Calculated properties

crystal & symmetry & method & shear modulus [GPa] & modulus of elasticity [GPa] \\
\hline
orthorhombic Cs3Cu3Mg2ZnTe6 & Imm2, orthorhombic & DFT (r2SCAN) & 12 & 32 \\
rhombohedral BaGeF6 & R-3, rhombohedral & r²SCAN+rVV10 & 31 & 78 \\
ZnRe3N6 & P63/mcm & DFT (r2SCAN) & 69 & 184 \\
triclinic Cs2La6Ge5Se7 & P1, triclinic & DFT (r2SCAN) & 17 & 43 \\
LiAl6Sb6I & Pmn21 & r²SCAN+rVV10 & 23 & 59 \\
monoclinic BiSb3S6 & P21/m, monoclinic & r²SCAN+rVV10 & 12 & 31 \\
LiCuHgHfO4 & P2/c & DFT (r2SCAN) & 29 & 77 \\
trigonal Ba5V5O14 & P-3m1, trigonal & r²SCAN+U & 41 & 108 \\
Cs2PaO3 & Cmcm & r²SCAN+rVV10 & 14 & 37 \\
tetragonal Hg2Cd3S5 & I-4m2, tetragonal & r²SCAN+rVV10 & 14.8 & 41.2 \\
ThMn6Pt21 & R-3 & DFT (r2SCAN) & 72 & 196 \\
trigonal MnAlReO7 & P-3, trigonal & r²SCAN+U+rVV10 & 55 & 132 \\
tetragonal K2Zn5Te6 & P-4m2, tetragonal & r²SCAN+rVV10 & 20 & 51 \\
triclinic KNi2Al2Ge2SbO12 & P-1, triclinic & r²SCAN+U & 36 & 91 \\
orthorhombic Na2CaNi & Cmcm, orthorhombic & DFT (r2SCAN) & 8 & 20 \\
orthorhombic IrPd4In5 & Cmmm, orthorhombic & DFT (r2SCAN) & 27 & 75 \\
beta-Nb2C & P-31m & DFT (r2SCAN) & 125 & 322 \\
LiAl2TaW2N6 & C2221 & DFT (r2SCAN) & 233 & 555 \\
trigonal Th2SnO5 & P-3m1, trigonal & DFT (r2SCAN) & 55 & 133 \\
monoclinic NaCaAlGeO5 & P21, monoclinic & DFT (r2SCAN) & 46 & 120 \\
tetragonal LiBaPt & P4/nmm, tetragonal & r²SCAN+rVV10 & 18 & 47 \\
ScTiSi & P-62m & DFT (r2SCAN) & 60 & 152 \\
cubic Ba2PbHfO6 & Fm-3m, cubic & DFT (r2SCAN) & 86 & 215 \\
trigonal Al2GeS2 & P-3m1, trigonal & r²SCAN+D4 & 22 & 54 \\